- hydroxylated m-HfO<sub>2</sub>(-111) (2.3 terminal OH/nm², 2.3 bridging OH/nm²), reaction Mo(CO)6 → MoC6O6* (in which the surface's O-H bond parts), 1.31 nm² of surface per supercell: optB88-vdW//r2SCAN+rVV10 (remark: not checked against measurements) ΔE<sub>rxn</sub> (separated reactants → adsorbed products) -0.94 eV